First-principles data

## Al at the Σ11 (113)[1-10] symmetric tilt grain boundary in bcc Mo, Mo substitutional site, 2.7 Å off the boundary plane, 1 solute/0.99 nm²
r2SCAN results
remark: this method missed its lab check
segregation energy from a substitutional site in bulk Mo (negative if bound): -0.02 eV

## Al at the coincidence interface of Mo(110) with N-terminated TiN(111), one solute atom per 0.98 nm², matched at 14:13 surface cells, rotated by 0.8°, TiN strained by 0.2% and -2.7%
RPBE results
remark: not checked against measurements; an idealized interface, with no sites tried inside the TiN
segregation energy from a substitutional site in bulk Mo (negative if bound) (most stable site): -0.11 eV